## orthorhombic ThSr₂O₄ (Pbam)
DFT (r2SCAN) results
crystal elongation from the Wulff construction: 1
flatness of the Wulff construction: 1.04
fractional area of the dominant set of symmetry-equivalent faces on the Wulff polyhedron: 33 %
surface energy weighted by Wulff facet area fractions: 0.95 J/m²
energy of formation of a 5 nm nanocrystal: -3.340 eV per atom
sphericity (Wulff construction): 0.93

## luzonite-type Ga₃InN₄
DFT (r2SCAN) results
crystal elongation from the Wulff construction: 1
flatness of the Wulff construction: 1
fractional area of the dominant set of symmetry-equivalent faces on the Wulff polyhedron: 100 %
surface energy weighted by Wulff facet area fractions: 1.79 J/m²
energy of formation of a 5 nm nanocrystal: -0.277 eV per atom
sphericity (Wulff construction): 0.905

## tetragonal V₆Zr₂Sb₉ (P4/nmm)
DFT (r2SCAN) results
crystal elongation from the Wulff construction: 1
flatness of the Wulff construction: 1.295
fractional area of the dominant set of symmetry-equivalent faces on the Wulff polyhedron: 24 %
surface energy weighted by Wulff facet area fractions: 0.93 J/m²
energy of formation of a 5 nm nanocrystal: -0.193 eV per atom
sphericity (Wulff construction): 0.94

## orthorhombic ZnLa₂O₄ (Pnma)
r2SCAN+rVV10 results
crystal elongation from the Wulff construction: 1.14
flatness of the Wulff construction: 1.09
fractional area of the dominant set of symmetry-equivalent faces on the Wulff polyhedron: 45 %
surface energy weighted by Wulff facet area fractions: 0.85 J/m²
energy of formation of a 5 nm nanocrystal: -2.966 eV per atom
sphericity (Wulff construction): 0.874

## CdSiSb2 (I-42d)
r2SCAN+rVV10 results
crystal elongation from the Wulff construction: 1
flatness of the Wulff construction: 1.02
fractional area of the dominant set of symmetry-equivalent faces on the Wulff polyhedron: 24 %
surface energy weighted by Wulff facet area fractions: 0.645 J/m²
energy of formation of a 5 nm nanocrystal: 0.188 eV per atom
sphericity (Wulff construction): 0.97

## tetragonal InAu₅Sr (I-4m2)
r2SCAN+rVV10 results
crystal elongation from the Wulff construction: 1.03
flatness of the Wulff construction: 1
fractional area of the dominant set of symmetry-equivalent faces on the Wulff polyhedron: 21 %
surface energy weighted by Wulff facet area fractions: 1.057 J/m²
energy of formation of a 5 nm nanocrystal: -0.306 eV per atom
sphericity (Wulff construction): 0.97

## eta-Zn₃Ti₃O
DFT (r2SCAN) results
crystal elongation from the Wulff construction: 1
flatness of the Wulff construction: 1
fractional area of the dominant set of symmetry-equivalent faces on the Wulff polyhedron: 40 %
surface energy weighted by Wulff facet area fractions: 1.871 J/m²
energy of formation of a 5 nm nanocrystal: -0.843 eV per atom
sphericity (Wulff construction): 0.98

## orthorhombic Mo₃TaB₂C₂ (Amm2)
DFT (r2SCAN) results
crystal elongation from the Wulff construction: 1
flatness of the Wulff construction: 1.008
surface energy weighted by Wulff facet area fractions: 2.11 J/m²
energy of formation of a 5 nm nanocrystal: -0.266 eV per atom

## tetragonal Pt₈Te (I4/mmm)
DFT (r2SCAN) results
remark: with most of the surface rearranged
crystal elongation from the Wulff construction: 1
flatness of the Wulff construction: 1.04
fractional area of the dominant set of symmetry-equivalent faces on the Wulff polyhedron: 48.8 %
surface energy weighted by Wulff facet area fractions: 1.03 J/m²
energy of formation of a 5 nm nanocrystal: 0.164 eV per atom
sphericity (Wulff construction): 0.94

## tetragonal AuHf (P4/nmm)
DFT (r2SCAN) results
crystal elongation from the Wulff construction: 1
flatness of the Wulff construction: 1.09
fractional area of the dominant set of symmetry-equivalent faces on the Wulff polyhedron: 39 %
surface energy weighted by Wulff facet area fractions: 1.73 J/m²
energy of formation of a 5 nm nanocrystal: -0.315 eV per atom
sphericity (Wulff construction): 0.93

## hexagonal Ta₂MgN₃ (P6₃/mcm)
DFT (r2SCAN) results
crystal elongation from the Wulff construction: 1.18
flatness of the Wulff construction: 1
fractional area of the dominant set of symmetry-equivalent faces on the Wulff polyhedron: 36 %
surface energy weighted by Wulff facet area fractions: 2.534 J/m²
energy of formation of a 5 nm nanocrystal: -1.202 eV per atom
sphericity (Wulff construction): 0.96

## orthorhombic Ir₃Ni₁₃ (Amm2)
DFT (r2SCAN) results
crystal elongation from the Wulff construction: 1.01
flatness of the Wulff construction: 1.01
surface energy weighted by Wulff facet area fractions: 2.232 J/m²
energy of formation of a 5 nm nanocrystal: 0.224 eV per atom
sphericity (Wulff construction): 0.93

## tetragonal Fe₆VGe (P4/mmm)
DFT (r2SCAN) results
crystal elongation from the Wulff construction: 1
flatness of the Wulff construction: 1.07
surface energy weighted by Wulff facet area fractions: 2.21 J/m²
energy of formation of a 5 nm nanocrystal: 0.138 eV per atom
sphericity (Wulff construction): 0.97

## tetragonal Zr₄HfC₄ (I4/m)
DFT (r2SCAN) results
crystal elongation from the Wulff construction: 1
flatness of the Wulff construction: 1.1
fractional area of the dominant set of symmetry-equivalent faces on the Wulff polyhedron: 57 %
surface energy weighted by Wulff facet area fractions: 1.901 J/m²
energy of formation of a 5 nm nanocrystal: -0.689 eV per atom
sphericity (Wulff construction): 0.84

## Y2RuAg (P4/mmm)
DFT (r2SCAN) results
crystal elongation from the Wulff construction: 1
flatness of the Wulff construction: 1.25
fractional area of the dominant set of symmetry-equivalent faces on the Wulff polyhedron: 29 %
surface energy weighted by Wulff facet area fractions: 1.23 J/m²
energy of formation of a 5 nm nanocrystal: -0.186 eV per atom
sphericity (Wulff construction): 0.95

## tetragonal AuK₂Cs₂ (P4/mmm)
DFT (r2SCAN) results
crystal elongation from the Wulff construction: 1
flatness of the Wulff construction: 1
fractional area of the dominant set of symmetry-equivalent faces on the Wulff polyhedron: 40 %

## orthorhombic MgSeO₃ (Pnma)
DFT (r2SCAN) results
crystal elongation from the Wulff construction: 1.02
flatness of the Wulff construction: 1.48
fractional area of the dominant set of symmetry-equivalent faces on the Wulff polyhedron: 42 %
surface energy weighted by Wulff facet area fractions: 0.47 J/m²
energy of formation of a 5 nm nanocrystal: -1.718 eV per atom
sphericity (Wulff construction): 0.84

## triclinic Hf₁₁N₁₂ (P-1)
DFT (r2SCAN) results
crystal elongation from the Wulff construction: 1.03
flatness of the Wulff construction: 1.11
fractional area of the dominant set of symmetry-equivalent faces on the Wulff polyhedron: 36.2 %
surface energy weighted by Wulff facet area fractions: 1.61 J/m²
energy of formation of a 5 nm nanocrystal: -1.735 eV per atom
sphericity (Wulff construction): 0.82

## monoclinic TiHf₂C₂ (C2/m)
DFT (r2SCAN) results
crystal elongation from the Wulff construction: 1.09
flatness of the Wulff construction: 1.02
fractional area of the dominant set of symmetry-equivalent faces on the Wulff polyhedron: 35 %
surface energy weighted by Wulff facet area fractions: 2.01 J/m²
energy of formation of a 5 nm nanocrystal: -0.620 eV per atom
sphericity (Wulff construction): 0.84

## monoclinic Ni₃TmAs₂ (C2/m)
r2SCAN+rVV10 results
crystal elongation from the Wulff construction: 1.04
flatness of the Wulff construction: 1.067
fractional area of the dominant set of symmetry-equivalent faces on the Wulff polyhedron: 42 %
surface energy weighted by Wulff facet area fractions: 1.53 J/m²
energy of formation of a 5 nm nanocrystal: -0.601 eV per atom
sphericity (Wulff construction): 0.92

## Ta2NiS5 (Cmcm)
r2SCAN+rVV10 results
crystal elongation from the Wulff construction: 1.39
flatness of the Wulff construction: 3.97
fractional area of the dominant set of symmetry-equivalent faces on the Wulff polyhedron: 64 %
surface energy weighted by Wulff facet area fractions: 0.37 J/m²
energy of formation of a 5 nm nanocrystal: -0.981 eV per atom
sphericity (Wulff construction): 0.64

## V2Mn3Ga (Cmmm)
DFT (r2SCAN) results
crystal elongation from the Wulff construction: 1.07
flatness of the Wulff construction: 1.016
surface energy weighted by Wulff facet area fractions: 1.89 J/m²
energy of formation of a 5 nm nanocrystal: -0.075 eV per atom
sphericity (Wulff construction): 0.94

## ZrB (R-3m)
DFT (r2SCAN) results
crystal elongation from the Wulff construction: 1
flatness of the Wulff construction: 1.314
fractional area of the dominant set of symmetry-equivalent faces on the Wulff polyhedron: 25 %
surface energy weighted by Wulff facet area fractions: 2.26 J/m²
energy of formation of a 5 nm nanocrystal: -0.515 eV per atom
sphericity (Wulff construction): 0.95

## orthorhombic PtNiLa₂ (Amm2)
DFT (r2SCAN) results
crystal elongation from the Wulff construction: 1.11
flatness of the Wulff construction: 1.1
fractional area of the dominant set of symmetry-equivalent faces on the Wulff polyhedron: 39 %
surface energy weighted by Wulff facet area fractions: 0.876 J/m²
energy of formation of a 5 nm nanocrystal: -0.588 eV per atom
sphericity (Wulff construction): 0.92